r2SCAN shifted to the HSE06 gap predicts that Pb8InRb5 in #166 has a n_o(589 nm) of 2.11 and a real part of the refractive index for E ∥ c at 589 nm of 3.86.

r2SCAN shifted to the HSE06 gap gives MoBi2O6 in #121 a n_o(589 nm) of 2.44 and a real part of the refractive index for E ∥ c at 589 nm of 2.40.

r2SCAN+rVV10 shifted to the HSE06 gap predicts that Cs2GeBr5F in #107 has a n_o(589 nm) of 1.92 and a real part of the refractive index for E ∥ c at 589 nm of 1.88.

r2SCAN shifted to the HSE06 gap gives Cr2LuCsO8 in #164 a n_o(589 nm) of 1.96 and a real part of the refractive index for E ∥ c at 589 nm of 1.97.